DFT results

Within DFT-PBEsol, a substitutional hafnium impurity at the niobium site in NbMoB4 (P6/mmm) (1-in-4 replacement) is found to have an electronic density of states near the Fermi level (within about 0.4 eV) of 0.375 states/eV per atom.
W3Mn (R-3m) was studied in DFT (LDA), where its average volume per atom equals 14.3 Å³ per atom.
RuPdSi4 (R-3m) was studied in DFT-PBE, where its lattice parameter a equals 4.047 Å, its length of lattice vector c equals 20.00 Å, its volumetric mass density equals 5.617 g/cm³, its avg. NN distance rNN equals 2.456 Å and its shortest interatomic distance equals 2.434 Å.
Within HSE03, a substitutional carbon impurity at the nitrogen site in AlBNP (P-6m2) (1-in-12 replacement) is found to have a computed largest eigenvalue gap in the neighborhood of the Fermi level of 0.967 eV, a computed energy of the lowest unoccupied state relative to the highest occupied state of 0.967 eV, a total spin moment per cell of 1 μ_B and a highest spin magnetic moment among all atomic sites of 0.303 μ_B.
Within HSE06@PBE, BiTaO4 (I41/amd) is found to have a computed energy band gap of 4.03 eV. In the lab, BiTaO4 (phase not stated) shows a band gap of 2.7 eV.
Ba2AlTaO6 (P4/mmm) was studied in hybrid DFT (HSE06), where its computed largest eigenvalue gap in the neighborhood of the Fermi level equals 2.278 eV and its computed energy of the lowest unoccupied state relative to the highest occupied state equals 2.278 eV.
A substitutional manganese impurity at the titanium site in Ti2AlC MAX phase (P6_3/mmc) (1-in-16 replacement) was studied in PET-OMat-S (machine-learned potential), where its substitution energy E_sub equals 1.29 eV.
Within DFT (LDA), alpha-Sn is found to have an incompressibility of 46 GPa. Experimentally, Sn (Fd-3m) has a bulk modulus of 42.5 GPa (semiconducting form).
a (100)-oriented ordered Sc0.8Al0.2N surface (C2/m) (film thickness 18.0 Å) was studied in optB86b-vdW, where its E_vac − EF equals 3.52 eV.
Within DFT-PBEsol, a (0001)-oriented Au3Mg2 surface (P-3m1) (film thickness 11.2 Å) is found to have an E_vac − EF of 3.61 eV.
a (11-20)-oriented LiBaBi surface (P-6m2) (film thickness 9.7 Å) was studied in DFT (r2SCAN), where its computed minimum vertical band gap equals 0.398 eV.
Within PET-OMat-S (machine-learned potential), a neutral titanium monovacancy in NbTiS4 (P-6m2) (24-atom cell, μi = μi(pure element)) (remark: doubtful: it includes the strain energy of another functional's geometry) is found to have an E_f of 5.32 eV.
a (010)-oriented InGaAlAs3 surface (Imm2) (film thickness 4.1 Å) was studied in PBE0@PBE, where its electron affinity (EA) equals 3.17 eV.
Within DFT (LDA), a sheet of Ti4S4TeSe3 (remark: doubtful) is found to have an E_vac − EF of 5.55 eV.
Within hybrid DFT (HSE06), a (100)-oriented SnSi2Ge3 surface (Pmn2_1) (H-terminated 4.0 Å slab) is found to have a computed minimum vertical band gap of 2.801 eV.
Within DFT (r2SCAN), a (100)-oriented ordered Sn0.25Si0.25Ge0.5 surface (Pmn2_1) (H-terminated 6.2 Å slab) is found to have an E_surf with the bulk solid and H2 molecules as reference states of 0.288 J/m^2.